Computed values

WC run on LiUFe4P4 (Cmmm, orthorhombic) finished: calculated E_g = 0.0 eV
HSE06 run on MoTlOI4 (P1, triclinic), neutral iodine antisite on the thallium site, 28-atom cell, chemical potentials of the pure elements (remark: not the ground state; doubtful: it includes the strain energy of another functional's geometry) finished: defect formation energy = 2.6 eV
r²SCAN run on In3Al2N4As (R3m, rhombohedral), (11-20) slab, film 7.0 angstroms in thickness finished: ionization potential = 5.0 eV
WC run on Cu4In4Se5S3 (Imm2, orthorhombic) finished: calculated E_g = 0.0 eV
GGA-PBEsol run on Pt2B (P63/mmc, hexagonal), (10-11) slab, film 9.8 angstroms in thickness finished: density of states N(E) averaged over approximately E_F ± 0.2 eV = 0.347 states/eV per atom
PET-OMat-S (machine-learned potential) run on Pd2AuSn4 (R-3m, rhombohedral) finished: second-order elastic constant C44 = 25.63 GPa, Poisson's ratio from the Hill-averaged bulk and shear moduli = 0.379, longitudinal wave velocity of the polycrystalline aggregate = 3.369 km s⁻¹, v_t (polycrystal) = 1.488 km s⁻¹, Debye temperature Θ_D from the average sound velocity = 176.8 K
GGA-PBEsol run on BiSb3S3Te3, substitutional tin impurity at the bismuth site in a sheet, 1 in every 4 substituted finished: work function φ = 5.0 eV
HSE06 run on AlB2-type VB2 finished: density of states N(E) averaged over approximately E_F ± 0.4 eV = 0.289 states/eV per atom
MEAM (force field) run on MnFe5Ni (R3m, rhombohedral) finished: second-order elastic constant C44 = 37.02 GPa, Poisson's ratio from the Hill-averaged bulk and shear moduli = 0.370
r²SCAN run on SrAsH (P21/m, monoclinic), (110) slab, film 6.3 angstroms in thickness finished: EA = 2.3 eV
rev-vdW-DF2 run on AgCuIn2Bi2 (F222) finished: density of states N(E) averaged over approximately E_F ± 0.4 eV = 0.376 states/eV per atom
GGA-PBEsol run on EuPd3, (111) film, about 7 Å thick, with lanthanum in place of the outermost europium finished: net spin moment = 0.5 Bohr magnetons per atom
SevenNet-l3i5 (machine-learned potential) run on Zr2AgAl2 (P4/mbm) (remark: doubtful: it relaxed to a cell whose proportions differ from the given one's by over 8%) finished: lowest zone-centre optic mode frequency (negative when imaginary) = 55.96 1/cm
HSE06 run on Ca6Pd5Ag (Cmmm), (010) surface, 7.4 Å film (remark: doubtful: it includes the strain energy of another functional's geometry) finished: surface energy per unit area = 0.7 J/m2
WC run on Ti3RhPt2 (P4/mmm, tetragonal), (101) slab, film 10.9 angstroms in thickness finished: work function φ = 4.2 eV
r²SCAN run on RaHfS3 (Amm2, orthorhombic), neutral oxygen at an interstitial site, 30-atom cell, chemical potentials of the pure elements (remark: doubtful: it includes the strain energy of another functional's geometry) finished: defect formation energy = -1.0 eV